alpha-aluminium oxide (R-3c), C_Al–V_Al center, defect charge of -2; r2SCAN; q_Bader(Al) for one atom 1.6 Å from the defect center 2.51 e; O Bader charge averaged over 3 atoms located 1.8 Å from the center of the defect -1.67 e; O Bader charge averaged over 3 atoms located 2.1 Å from the center of the defect -1.38 e; O Bader charge averaged over 3 atoms located 3.0 Å from the center of the defect -1.67 e; O Bader charge averaged over 3 atoms located 4.3 Å from the center of the defect -1.64 e; O Bader charge averaged over 3 atoms located 5.1 Å from the center of the defect -1.64 e
clean (10-10) surface of AlN, surface Al atom (bonded to 3 N, and to N of the adsorbate; level with the adsorbate-free surface's top heavy atom; one of 2 alike) beside reacted SiMe2(NMe2)2 (split into C4H12NSi (on Al and N) and C2H6N (on Al)), at a coverage of 1.08/nm²; r2SCAN on r2SCAN+rVV10 geometries (remark: other products may be lower); net Bader charge of the aluminum atom in the ground state 2.39 e; Bader charge of Al with the core hole (hole charge included) 2.69 e; highest minus lowest initial-state Al 2p3/2 core-level shift (CLS) among like atoms 0.29 eV